{"compound": "tetragonal (P42/nmc) ZrO2:Ni with Ni at a cation-site fraction of 6.25% and compensating V_O at an O-site fraction of 3.12%", "system": "relaxed lattice parameters and positions (zero stress), one Zr30Ni2O62 SQS, no configurational averaging", "method": "r²SCAN+rVV10", "mean Born charge of nickel [e]": 2.16, "mean Born charge of zirconium [e]": 5.37, "mean Born charge of oxygen [e]": -2.67}
{"compound": "Ni-doped m-ZrO2 (P21/c), 9.38 cat% Ni, with 4.69% compensating O vacancies", "system": "relaxed lattice parameters and positions (zero stress), one Zr29Ni3O61 SQS, no configurational averaging", "method": "r²SCAN+rVV10", "mean Born charge of nickel [e]": 2.18, "mean Born charge of zirconium [e]": 5.22, "mean Born charge of oxygen [e]": -2.59}
{"compound": "tetragonal (P42/nmc) HfO2:Ni with Ni at a cation-site fraction of 3.12% and compensating V_O at an O-site fraction of 1.56%", "system": "relaxed lattice parameters and positions (zero stress), one Hf31NiO63 SQS, no configurational averaging", "method": "r²SCAN+rVV10", "remark": "the tetragonal cell is distorted, and is tetragonal only on average; the cell is held, and may deform if free; the atoms moved further after the cell was relaxed, which leaves some stress", "mean Born charge of nickel [e]": 2.15, "mean Born charge of hafnium [e]": 5.22, "mean Born charge of oxygen [e]": -2.60}